First-principles data

LuCuO3 (Pnma) was studied in MACE-MPA-0 (machine-learned potential), where its wavenumber of the lowest-lying optical phonon at the Brillouin zone centre (negative if imaginary) equals 62.20 cm⁻¹. Within GGA-PBEsol, a neutral In-on-Ga antisite defect (site 1 of 2) in In3Ga2P4As (Cm) (30 atoms per supercell, pure elements as reference) is found to have a formation energy E_f of 0.3 eV. Within GGA-PBEsol, Co4Pd3Ni3 (P3m1) is found to have an E_f of 0.1 eV/atom. Within GGA-PBEsol, Sr substituting for Bi in La2BiO2 (I4/mmm) (1 in 5) is found to have a substitution energy of 1.4 eV. Within DD-PBE0, MgSc6SnN8 (P-42m) is found to have a calculated maximum bandgap in the neighbourhood of the Fermi energy of 3.111 eV and a calculated gap between the highest occupied and lowest unoccupied levels of 3.111 eV. The (110) surface of Rh4Co (I4/m) (film thickness 12.5 Å) was studied in GGA-PBEsol, where its net spin moment equals 0.4 μB per atom. An As substitutional on S (6-fold site) in RbKAu2S2 (Amm2) (site fraction 1/8) was studied in r2SCAN+D3(BJ), where its substitution energy equals 1.8 eV. Within r²SCAN, a neutral vacant Al site (site 2 of 3) in CuAl5 (P-3m1) (24 atoms per supercell) is found to have a mean radial displacement of the defect's first coordination shell (positive outward) of -0.022 Å and a maximum change in position of a host atom of 0.045 Å. Within DFT-LDA, Ca3Zn2Cd2 (Immm) is found to have an electronic density of states near the Fermi level (within about 0.4 eV) of 0.676 states/eV per atom. Within GGA-PBEsol, BaSrAgBi (F-43m) is found to have a longitudinal sound velocity vl (polycrystalline) of 2.954 km/s, a shear sound speed (polycrystalline) of 1.690 km/s and an elastic Debye temperature θD of 173.9 K. Within GGA-PBEsol, Sc6BiO12 (R-3) is found to have an incompressibility of 157 GPa. Within HSE, K4AgAu3C8 (Fmmm) is found to have a V/N of 26 Å³ per atom. Within r²SCAN, a neutral O interstitial in Ru4Rh5 (I4/mmm) (27-atom cell) is found to have a maximum change in position of a host atom of 0.159 Å. Within r2SCAN+SOC, the (11-20) surface of Au2SnSb (R-3m) (film thickness 14.2 Å) is found to have an electronic density of states near the Fermi level (within about 0.2 eV) of 0.487 states/eV per atom. Y6Se2S3 (P-1) was studied in r²SCAN, where its lattice constant a equals 3.921 Å, its cell length b equals 3.921 Å and its c lattice constant equals 19.63 Å. Within GAM, a neutral vacant F site in potassium hexafluoroiridate(IV) (P-3m1) (27 atoms per supercell) is found to have a total spin moment ms of the cell of 2 μ_B and a maximum site-projected spin moment of 0.601 μ_B.